DFT results

TiAgCo2 (P-6m2, No. 187); optB88-vdW; magnetic moment: 0.22 μ_B/atom
MnCdS2 (Cm, No. 8); PBE+U; magnetic moment: 0.00 μ_B/atom
VSe2, freestanding sheet, cell parameters taken from NbSe2; PBEsol; magnetic moment: 0.32 μ_B/atom
hexagonal NiCsF3 (P6_3/mmc, No. 194); r2SCAN; magnetic moment: 0.40 μ_B/atom; vs expt.: NiCsF3 (phase not stated): saturation moment per atom = 0.12 μB (4.2 K, not the form ordering near 2.7 K)
Li4MnCo3O8 (C2/m); PBE; magnetic moment: 0.23 μ_B/atom
Ni3Fe3Si2 (Pmmm, No. 47), +2% biaxial strain parallel to (100); r2SCAN; magnetic moment: 1.00 μ_B/atom
VTi2TaO8 (Pmmm, No. 47), cell parameters taken from TaTi2NbO8; BLYP; magnetic moment: 0.15 μ_B/atom
NiFeBAs (Pm, No. 6), pressure: 6 GPa; revPBE; magnetic moment: 0.17 μ_B/atom